First-principles data

* polar orthorhombic (Pca21) HfO2 with In on 6.25% of the cation sites and Ta on 6.25% of the cation sites, stress-free, one quasi-random Hf28In2Ta2O64 cell, uniform polarization reversal with oxygen crossing the cation planes, through Pbcm: r²SCAN+rVV10 (remark: not checked against measurements) barrier height for polarization switching 161.5 meV per formula unit, total energy change on polarization reversal with the dopant configuration frozen 0.7 meV per formula unit, P_sp (half the switching charge along c) 68.3 μC/cm²
* Sc,Nb-codoped polar orthorhombic ZrO₂ (Pca2₁) with 6.25% Sc and 6.25% Nb on the cation sites, stress-free, one quasi-random Zr28Sc2Nb2O64 cell, uniform polarization reversal through the tetragonal structure: HSE06 on r²SCAN+rVV10 geometries (remark: not checked against measurements) barrier height for polarization switching 37.9 meV per formula unit
* polar Pca2₁ phase of Hf₀.₂₅Zr₀.₇₅O₂ with 6.25 cat.% Ce, stress-free, one quasi-random Zr23Hf7Ce2O64 cell, uniform polarization reversal with oxygen crossing the cation planes, through Pbcm: r²SCAN+rVV10 (remark: not checked against measurements) barrier height for polarization switching 136.6 meV per formula unit, total energy change on polarization reversal with the dopant configuration frozen -0.4 meV per formula unit, P_sp (half the switching charge along c) 68.2 μC/cm²
* W-doped polar orthorhombic (Pca2_1) Hf₀.₅Zr₀.₅O₂ with W on 12.5% of the cation sites and compensating vacancies on 6.25% of the cation sites, stress-free, one quasi-random Zr14Hf12W4O64 cell, uniform polarization reversal with the polar and spacer layers swapping roles: HSE06 on r²SCAN+rVV10 geometries (remark: not checked against measurements; the polar phase is strongly distorted) barrier height for polarization switching 63.4 meV per formula unit
* polar o-HfO₂ with 3.12% of the cations replaced by Ba and 1.56% of the O sites left vacant as compensation, (111) film at -1% biaxial strain, one quasi-random Hf31BaO63 cell, uniform polarization reversal through the tetragonal structure: PBEsol (remark: not checked against measurements) barrier height for polarization switching 77.7 meV per formula unit, total energy change on polarization reversal with the dopant configuration frozen 56.6 meV per formula unit, P_sp (half the switching charge along c) 51.3 μC/cm²
* polar Pca2₁ phase of Hf₀.₅Zr₀.₅O₂ with 25 cat.% Ti, stress-free, one quasi-random Hf12Zr12Ti8O64 cell, uniform polarization reversal with oxygen crossing the cation planes, through Pbcm: PBEsol (remark: not checked against measurements) barrier height for polarization switching 104.7 meV per formula unit, total energy change on polarization reversal with the dopant configuration frozen -1.7 meV per formula unit, P_sp (half the switching charge along c) 70.8 μC/cm²
* polar Pca2₁ phase of HfO₂ with 6.25 cat.% Ti, (111) film at 0% biaxial strain, one quasi-random Hf30Ti2O64 cell, uniform polarization reversal through the tetragonal structure: PBEsol (remark: not checked against measurements; the tetragonal structure is distorted) barrier height for polarization switching 74.7 meV per formula unit, total energy change on polarization reversal with the dopant configuration frozen 1.9 meV per formula unit, P_sp (half the switching charge along c) 54.6 μC/cm²
* polar orthorhombic (Pca21) Hf0.5Zr0.5O2 with Al on 6.25% of the cation sites and compensating vacancies on 1.56% of the O sites, (001) film at -1% biaxial strain, one quasi-random Hf15Zr15Al2O63 cell, lowest unconstrained path found for polarization reversal in 32 formula units: PBEsol (remark: not checked against measurements) barrier height for polarization switching 29.8 meV per formula unit